Computed values

crystal & symmetry & method & remark & excess enthalpy over a mechanical mixture of Pm-3m Ca3GeO and Pm-3m Ca3SiO [meV per atom] \\
\hline
cubic Ca6SiGeO2 & No. 225 & LDA & doubtful: it includes the strain energy of another functional's geometry & 0.039 \\